The reaction Al-O + NH3 → Al-NH2 + H-O of one molecule with one Al-O bond in glassy Zr2Al2O7 (at the bond with the lowest transition state found) was studied in PBE0-D3(BJ) on r2SCAN+rVV10 geometries (remark: barely checked against measurements; a learned potential made the glass; probably about 0.2 eV too low, to judge by coupled cluster on molecules; the search is unsure in glasses with a metal; the attacked bond doesn't fully break), where its activation barrier (from the molecule's lowest state beside the bond) equals 1.29 eV.

one Rh adatom on 4% biaxially tensile-strained free-standing monolayer 1H-MoS2 with two S vacancies, one on each face, as near as they can be was studied in rev-vdW-DF2 on r2SCAN+rVV10 geometries (remark: not checked against measurements; may not be converged; leaving the opening costs more), where its barrier to pass through the sheet from where it lands equals 0.44 eV and its barrier to pass through the sheet from its deepest site equals 0.41 eV.

Within r2SCAN+rVV10, the etch reaction ScF3(s) + CH4(g) → ScF2(CH3)(g) + HF(g) of bulk solid ScF3 (Pm-3m) is found to have an overall reaction energy per atom removed of 6.42 eV.

A vacant aluminum site (Va_Al) in titanium trialuminide (I4/mmm) (D022 structure) was studied in DFT-r2SCAN (remark: not checked against measurements), where its migration volume (along c) equals 3.2 Å³, its Vineyard attempt frequency (along c) equals 12 THz and its magnitude of the saddle's imaginary frequency (along c) equals 4.8 THz.

A C atom (in C4H12NSi; bonded to 3 H and Si; one of 2 alike) of reacted SiMe2(NMe2)2 (split into C4H12NSi (on Al and O) and C2H6N (on Al)) on bare α-Al2O3 (0001) substrate (coverage 0.73 per nm²) was studied in HSE06 ΔSCF on r2SCAN+rVV10 geometries (remark: not checked against measurements; other products may be lower), where its core-level C 1s binding-energy shift (relative to C bonded to 3 H and Si in gaseous SiMe2(NMe2)2) equals -0.53 eV.

Within r2SCAN-D4/SMD//B3LYP-D4, the aqueous cleavage of the Si-H bond of Si(SiH3)3-H (a cluster model of silicon) by acid hydrolysis with H3O⁺ (3 further explicit waters, etchant at 1 mol/L, direct path with no adduct) (remark: this method missed its lab check; the change with temperature is unreliable; probably too high, as the hydronium must stay beside the bond) is found to have a log10 of the Eyring rate per bond in s⁻¹ (80 °C, 1 mol/L of etchant) of -7.0 and a log10 of the Eyring rate per bond in s⁻¹ (160 °C, 1 mol/L of etchant) of -4.9.

H abstraction from adsorbed AlH3(N(CH3)3), giving AlH2(N(CH3)3)* + H*, on Ir(111) was studied in harmonic transition-state theory on rev-vdW-DF2 (remark: this method missed its lab check on barriers; it probably has a faster way to split), where its log10 of the forward rate constant in s⁻¹ (200 °C) equals 12.3, its log10 of the forward rate constant in s⁻¹ (300 °C) equals 12.5, its log10 of the forward rate constant in s⁻¹ (400 °C) equals 12.6, its log10 of the backward rate constant in s⁻¹ (300 °C, per site at unit coverages) equals 11.5 and its log10 of the reaction probability per collision from the gas (300 °C) equals 0.0.

dizirconium silicide (I4/mcm) (0.2 at.% excess Zr) was studied in PBEsol + transition-state theory with r2SCAN vibrations (remark: the same calculation in r2SCAN missed its lab check on diffusion in compounds; a lower path may exist), where its Arrhenius activation energy at 300 °C of the net-transport (not tracer) diffusivity of whole formula units (in the basal plane) equals 5.07 eV, its log10 of the net-transport (not tracer) diffusivity of whole formula units in cm²/s at 100 °C (in the basal plane) equals -71.8, its log10 of the net-transport (not tracer) diffusivity of whole formula units in cm²/s at 300 °C (in the basal plane) equals -47.8 and its log10 of the net-transport (not tracer) diffusivity of whole formula units in cm²/s at 400 °C (in the basal plane) equals -41.2.